Sn4S7Se (R3m, #160), at 6 GPa; sX-LDA; calculated bandgap energy: 1.2 eV
Ti-Ir-Al compound TiIr2Al (Fm-3m, #225), on the lattice of TiCo2Al; PET-OMat-S (machine-learned potential) (remark: without LO-TO splitting); highest Γ-point phonon frequency: 405 cm-1
PbAu2ZnGa (P3m1); GGA-PBEsol; formation enthalpy: -0.1 eV atom⁻¹
Pb3CdS3Se (R3m, #160); GGA-PBEsol; electron effective mass m*: 0.23 mₑ
Sb3GaS3Se3 (R3, #146), on the lattice of In3GaS3Se3; SevenNet-l3i5 (machine-learned potential) (remark: without LO-TO splitting); highest Γ-point phonon frequency: 276 cm-1
chalcopyrite ZnSiSb2; GGA-PBEsol; electron effective mass m*: 0.15 mₑ
CsSbBr6 (R-3, #148); GGA-PBEsol; softest optical mode frequency at q = 0 (negative if unstable): 28.84 cm-1
Sn3Ge3S3Te2Se (Cm, #8); LAK; calculated bandgap energy: 0.6 eV
FePb (Cmmm); SOGGA11; electronic DOS in a window of about ±0.4 eV centered on the Fermi energy: 0.914 states/eV per atom; spin polarization P close to the Fermi level: -32.99 %; maximum local spin moment: 2.308 μB
KRbI2O6 (Pm, #6); GGA-PBEsol; hole effective mass (harmonic mean over directions): 0.524 mₑ
Ta-Sn compound TaSn (I4/mmm, #139); PET-OMat-S (machine-learned potential); highest zone-center phonon frequency of the computed cell: 171.7 cm-1
Ti-Nb-W-Ru compound TiNbWRu (Pmmm, #47); GGA-PBEsol; electrical resistivity at 300 K: 9 μΩ-cm
InGa4P3Sb2 (R3m), +3% biaxial strain in the (0001) plane; AM05; volume: 26 A^3/atom
Mg2ZnCdPt2O8 (Imm2); SevenNet-l3i5 (machine-learned potential); transverse sound velocity vt of the polycrystalline aggregate: 2.431 km/s; elastic Debye temperature θD: 354.8 K
Au8SF6 (R-3); r²SCAN (remark: without LO-TO splitting); highest Γ-point phonon frequency: 394 cm-1
PdGeS4 (P-1, #2); PET-OMAD-S+D3(BJ) (machine-learned potential); volume: 18 A^3/atom
Zr3VCN (Imm2); GGA-PBEsol; electronic DOS in a window of about ±0.2 eV centered on the Fermi energy: 0.539 states/eV per atom; shear modulus (VRH average): 95.05 GPa; VRH Young's modulus: 240.3 GPa; VRH Poisson's ratio: 0.264; longitudinal sound velocity vl (polycrystalline): 6.780 km/s; transverse sound velocity vt of the polycrystalline aggregate: 3.839 km/s
V-Al compound V5Al (Cmmm, #65); HSE; volume: 13 A^3/atom
Ni-Au compound NiAu3 (P4/mmm, #123); HSE12s; electronic DOS in a window of about ±0.2 eV centered on the Fermi energy: 0.306 states/eV per atom; mean Fermi velocity ⟨vF⟩: 8.194 10⁵ m/s
CaCdC2N4 (R-3m), 2 + 2 superlattice; GGA-PBEsol; volume: 14 A^3/atom
beryllium cadmium tin arsenide (BeCdSn2As4) (I-4, #82); WC (remark: doubtful: the gap is so narrow that the bands may be crossed or inverted); calculated bandgap energy: 0.0 eV
Al2PSb (I-42d); r²SCAN; formation enthalpy: -0.5 eV atom⁻¹
FeAsTe (P21/c), -3% uniaxial strain along [010], other dimensions held; LDA; E_strain: 17.14 meV/atom; axial stress under uniaxial loading (tensile positive): -10.97 GPa
TiB (titanium monoboride) (P21/m, #11); GGA-PBEsol; electronic DOS in a window of about ±0.4 eV centered on the Fermi energy: 0.574 states/eV per atom; highest zone-center phonon frequency of the computed cell: 759.1 cm-1